According to r2SCAN, a substitutional bismuth impurity at the tin site (Bi_Sn) in tetragonal S2Sn in #122 (1 in 10) has a substitution energy of 1.70 eV.
At the r2SCAN+SOC level, a neutral copper vacancy (V_Cu) in rhombohedral Cu3Ir2Mo3 in #155 (32-atom cell) shows an average DOS within approximately ±0.4 eV of the Fermi level of 0.660 states/eV per atom.
According to rigid-ion Morse (force field), the (101) face of tetragonal BaFe2O6Sr2 in #139 (11.3 Å film) (remark: not the ground state) has an E_surf of 1.02 J/m².
At the r2SCAN level, the (110) face of monoclinic Ge4VW in #12 (12.2 Å film) shows an average DOS within approximately ±0.2 eV of the Fermi level of 0.524 states/eV per atom.